crystal	symmetry	case	method	remark	result
Ir(111) (clean surface)	-	surface Ir atom (bonded to 9 Ir, and to N of the adsorbate; 0.1 Å above the adsorbate-free surface's top heavy atom; one of 2 alike) beside the adsorbed product of the step Ti(NMe2)4 → Ti(NMe2)3* + NMe2*, 0.98 nm⁻² coverage	RPBE ΔSCF on r²SCAN+rVV10 geometries	its lab check passed, but had no case like this; the product may have lower forms	E_B(Ir 4f7/2) (E_F = 0, calibrated to one experimental line) 60.53 eV; Ir 4f7/2 relative binding energy (substrate line set to zero) -0.28 eV
rearranged form of amorphous HfO2 with F, then modified (O replaced by 2 F: 1.7 per nm²)	-	recoil ejection of HfF from the surface, kick along the outward normal to the group HfF as a whole, which has 1 Hf-O and 6 Hf-F bonds to the surface and whose Hf lies 1.76 Å below the highest atom, 1.19 nm² cell at 0 K, one trajectory after a recoil of 16.27 eV, the departing fragment being the kicked atoms with any ligands that hung on them, less any that have broken away	r²SCAN molecular dynamics	may be off, as the trajectory didn't conserve energy well; a learned potential made the glass	force opposing the fragment's departure at 14.39 fs 4.63 eV/Å; force opposing the fragment's departure at 28.76 fs 7.00 eV/Å; force opposing the fragment's departure at 43.95 fs 7.92 eV/Å; force opposing the fragment's departure at 63.66 fs 5.10 eV/Å; force opposing the fragment's departure at 88.55 fs -0.09 eV/Å; force opposing the fragment's departure at 115.1 fs 0.20 eV/Å
MoH2Cp2 adsorbed on Mo(321) precovered with 10.8 O per nm²	-	surface cell area 1.67 nm²	RPBE//rev-vdW-DF2	the same calculation in rev-vdW-DF2 missed its lab check on clean surfaces; an adsorbate's ring lies on the surface, and has nearly left its metal; an adsorbed state may be short-lived; it may split as it lands	adsorbate binding energy (negative = attractive) 1.12 eV; change in adsorption energy relative to the clean surface (positive = weaker binding) 3.33 eV
near-interface O vacancy in Al2O3/Si(001)	-	2.3 Å into the amorphous Al2O3 from interface 2, the lower (001) face of Si against Al2O3, at a site bonded to 3 Al, Fermi level at the VBM of Si, against O2 molecules	r²SCAN	one site in one model; not converged with the cell's size; a lower structure may be missing; not checked against measurements	E^f (q = +2) 4.66 eV
bare (110)-oriented surface of rutile-structured SnO2	-	surface O atom (bonded to H and 2 Sn; level with the adsorbate-free surface's top heavy atom) beside reacted acetic acid (split into C2H3O2 (on Sn) and H (on O)), 0.78 nm⁻² coverage	HSE06 ΔSCF on r²SCAN+rVV10 geometries	its lab check passed, but had no case like this; other products may be lower	O 1s binding energy (referenced to the vacuum level of the adsorbate-free surface, calibrated to one measured line) 538.76 eV; O 1s relative binding energy (substrate line set to zero) 1.76 eV
Si_S point defect in suspended monolayer GaS	-	-	rev-vdW-DF2	-	q at E_F = E_VBM + E_g/2 0.00 e
bare β-Si3N4(0001)	-	O atom (bonded to C, and to Si of the surface) of intact adsorbed HCOOH, coverage 0.67 per nm²	r²SCAN ΔSCF on r²SCAN+rVV10 geometries	its lab check passed, but had no case like this; the surface is metastable, as it has a lower form; at best metastable, as a reacted form is lower	O 1s binding energy (referenced to the vacuum level of the adsorbate-free surface, calibrated to one measured line) 537.48 eV
the gas-phase ligand exchange In(C2H5)2(CH3) + Zn(C2H5)2 → In(C2H5)3 + Zn(C2H5)(CH3)	-	-	r²SCAN-D4//ωB97X-D3(BJ)	not checked against measurements	Δ_rH(298 K) -4.0 kJ/mol
Al(C2H5)3 adsorbed on Al-terminated γ-TiAl(110) precovered with 2.9 CH3CH(CH3)O per nm²	-	surface cell area 1.37 nm²	rev-vdW-DF2	this method missed its lab check on clean surfaces; it may split as it lands	adsorbate binding energy (negative = attractive) -1.02 eV
gaseous Fe(C6H6)	-	name: (benzene)iron	binary-encounter-Bethe (BEB) theory on G0W0 levels//ωB97X-D3(BJ)	not checked against measurements; spin-contaminated	electron-impact total ionization cross section (TICS) at 8 eV 0.716 Å²; electron-impact total ionization cross section (TICS) at 10 eV 1.62 Å²; electron-impact total ionization cross section (TICS) at 12 eV 2.79 Å²; electron-impact total ionization cross section (TICS) at 15 eV 4.96 Å²; electron-impact total ionization cross section (TICS) at 20 eV 8.87 Å²; electron-impact total ionization cross section (TICS) at 30 eV 14.5 Å²
Ga vacancy near the interface of a HfO2 layer on a GaN(0001) substrate	-	0.9 Å into the GaN from interface 1, the Ga face, (0001), of GaN against HfO2, at a site bonded to 3 N + 1 O, Fermi level at the VBM of GaN, against α-Ga	HISS	one site in one model; the defect moves or rebonds away from this site; includes a wider rearrangement of the stack; not converged with the cell's size; a hybrid's energy for a metal is a doubtful reference; not checked against measurements	E^f (q = +4) -1.33 eV; E^f (q = +3) -0.02 eV; E^f (q = +1) 4.09 eV
reaction [Cd(C4H4O6)(H2O)5] ⇌ [Cd(C4H4O6)(OH)(H2O)2]⁻ + 2 H2O + H⁺ in aqueous solution	-	ligand, in any protonation state: L-tartrate	r²SCAN-D4/SMD//B3LYP-D4 with no outer waters and a literature proton hydration energy	the same calculation in ωB97M-V/SMD missed its lab check; the method's mean absolute error on like measurements is 4.0 log units	pK_a at 25 °C 10.9
a single Y adatom on Au(100)	-	-	r²SCAN+rVV10	this method missed its lab check on metal adatoms; one such structure, met by chance	adsorption energy vs. the gas-phase atom in the incorporated or restructured geometry -6.803 eV
gallium nitride	-	phosphorus-beryllium pair (P_N–Be_Ga), charge 0, spin 1/2, about Cs symmetry, nucleus: N with 1 Be at 1.73 Å and 3 Ga at 1.96 to 1.97 Å, 2.99 Å from the atom with the most spin, mean of 2 alike	PBEsol on HSE06 geometries	-	¹⁴N isotropic hyperfine coupling constant 7.87 MHz; dipolar hyperfine coupling T of ¹⁴N (A∥ = A_iso + 2T) 3.74 MHz; ¹⁴N quadrupole coupling constant e²qQ/h -0.97 MHz; atomic spin population (Voronoi partitioning) 0.074 electrons
aqueous-phase scission of the hafnium–oxygen bond in Hf(OH)3-OHf(OH)3 (a molecular model for HfO2) by H3PO4	-	with 1 additional explicit H₂O, etchant 1 mol/L, path beginning with the incoming ligand binding to the metal	ωB97M-V/SMD//B3LYP-D4	this method missed its lab check; in ωB97M-V/SMD it lies below a neighboring minimum, so is no barrier from that side; includes the metal's uptake of water; the metal may hold too few waters; forms with a further bridge, which can be much lower, were left out	ΔG_TS1 relative to the sum of the isolated reactants (Hf–O bond making, T = 25 °C) -48.7 kJ/mol
initially clean amorphous Al2O3 with 7.2 O atoms per nm² replaced by S	-	1.11 nm² surface cell	HSE06//r²SCAN+rVV10	a rebuilt layer, which a real surface needn't reach; one patch of a glass that a learned potential made	valence-band maximum (VBM) of the upper half-slab on the absolute vacuum scale -7.36 eV; conduction band minimum of the slab's upper half relative to vacuum -3.60 eV
wet-etch scission of the Si-N bond in the silicon-rich nitride cluster Si(SiH3)2(NH2)-NHSiH3 by HF	-	extra explicit waters: 3, etchant: 1 M, mechanism: associative	ωB97M-V/SMD//B3LYP-D4	this method missed its lab check	complexation free energy at 25 °C (reactant complex minus separated reactants) 8.0 kJ/mol; ΔG_TS1 relative to the sum of the isolated reactants (Si–F bond making, T = 25 °C) 14.5 kJ/mol; Gibbs free energy of the first intermediate (adduct) relative to the separated reactants at 25 °C -33.0 kJ/mol; Gibbs free energy of TS2 (2 H transfers) relative to the separated reactants at 25 °C 39.0 kJ/mol; ΔG(separated reactants → adduct Int2) at 25 °C -3.1 kJ/mol; ΔG of the product complex vs. separated reactants (25 °C) -58.0 kJ/mol
otherwise H-saturated 4H-SiC(0001)	-	reaction H(g) + CH3* → CH2* + H2(g) (abstraction by a radical) at a surface Si atom, H on an adjacent Si, 0.98 nm² surface cell	transition-state theory on ωB97M-V//r²SCAN+rVV10 with a CCSD(T) cluster correction	r2SCAN+rVV10 missed its lab check on barriers	log10 of the reaction rate per free site in s⁻¹ from the gas at 1 Torr and 1100 °C 3.4; log10 of the reaction rate per free site in s⁻¹ from the gas at 1 Torr and 1350 °C 3.7; log10 of the reaction rate per free site in s⁻¹ from the gas at 1 Torr and 1600 °C 3.9
TaI5(ads) → TaI4(ads) + I(ads) on Al3Ta(110) (Al termination, H precoverage 17.2 nm⁻²)	-	surface cell area 1.4 nm²	harmonic transition-state theory on RPBE//rev-vdW-DF2	the surface itself rearranges; it may split as it lands; the search may have missed a lower arrangement of the layer; may include a further rebuilding of the surface; may be too fast, as any rise to the separated fragments isn't counted	log10 of the rate constant of the forward reaction in s⁻¹ at 200 °C 10.7; log10 of the rate constant of the forward reaction in s⁻¹ at 300 °C 11.0; log10 of the rate constant of the forward reaction in s⁻¹ at 400 °C 11.1
CH3NCCH2 adsorbate on Ni2Al3(10-11), Al-terminated	-	-	optB88-vdW//rev-vdW-DF2	the same calculation in rev-vdW-DF2 missed its lab check	adsorbate binding energy (negative = attractive) -3.29 eV; formation energy E_f with respect to gaseous CH4, NH3 and H2 1.74 eV
tungsten	Im-3m, #229	Al_W + O_i defect complex, supercell of 108 sites, d_pair = 1.76 Å, no host neighbors in common, CN(O–W) = 5	PBEsol on rescaled r²SCAN geometries	not checked against measurements; the interaction reaches far, so further shells and periodic images may matter	E_bind (> 0 attractive, < 0 repulsive) 1.308 eV
a-InZnO (In:Zn = 1:5)	-	Zn atom (neighbours O at 1.95, 1.96 and 2.03 Å; H at 1.68 Å; nearest metal Zn at 2.98 Å; 1.68 Å from the defect) at an O vacancy holding one H (charge +1; as H on metal; the missing O was bonded to 2 In and 2 Zn; nearest metals Zn at 1.9 Å, In at 2.2 Å, In at 2.4 Å, Zn at 2.7 Å and Zn at 3.6 Å)	r²SCAN ΔSCF	not checked against measurements; a learned potential made the glass; without the cell's charged background, about 0.2 eV higher per unit of positive charge	Zn 2p XPS binding energy shift vs. the mean over Zn atoms in the defect-free film 0.11 eV
(In + Cl)-doped rutile TiO2 (16-f.u. cell, 1 Ti replaced with In, 1 O replaced with Cl)	-	stress-free Cm structure, most stable atomic arrangement found, ideal rutile cell setting (a ≤ b)	r²SCAN+rVV10	not checked against measurements; the rutile cell can't hold a distortion that may lower it; the cell is polar, so this may be a frozen ferroelectric's response; undoped rutile TiO2 comes out much too soft; includes local shifts around the defects	P_ion (formal charges) 6.5 μC/cm²
tetragonal germanium dioxide	-	iron at the germanium position, net magnetization 2 μB (q = 0), 3 μB (q = -1), metastable geometry for q = -1	DD-r²SCAN	a lower electronic state was found; such values missed their lab check	relaxation energy in charge state 0, from the equilibrium geometry of charge state -1 1.10 eV; electron–phonon coupling strength (Huang–Rhys factor) in charge state 0, from the geometry of charge state -1 16; effective vibrational energy ħΩ of the charge 0 state along the 0/-1 configuration coordinate 65 meV; relaxation energy in charge state -1, from the equilibrium geometry of charge state 0 1.20 eV; electron–phonon coupling strength (Huang–Rhys factor) in charge state -1, from the geometry of charge state 0 17; effective vibrational energy ħΩ of the charge -1 state along the 0/-1 configuration coordinate 67 meV